DFT results

Calculations on TaNb2W3Al2 (C2) with rev-vdW-DF2 (remark: doubtful: it includes the strain energy of another functional's geometry) yield an excess enthalpy over a mechanical mixture of R32 Ta3W3Al2 and R32 Nb3W3Al2 of 0.430 meV atom⁻¹.